Calculated properties

Formula	Case	Method	Surface energy [J/m²]
(10-10) hexagonal GaN surface	8.3 Å film	PBEsol	1.75